hydroxylated α-cristobalite SiO$_2$(101) (single silanols, 4.9 OH/nm²), band of the bend of OH bonded to C and Hf (mixed with the wag of CH2 bonded to C and O; twist of CH2 bonded to C and O; the higher in wavenumber of 2 such; one mode per cell) at the reacting site after the step O-HfCl3* + glycol → O-HfCl2(OCH2CH2OH)* + HCl (earlier: HfCl4 binds at O-H and loses Cl as HCl), 1.6 nm² surface cell
functional: GGA-PBEsol
remark: not checked against measurements; another conformer than in r2SCAN+rVV10; the product may have lower forms
integrated IR absorption intensity per cell, polarised along the surface normal: 10 km/mol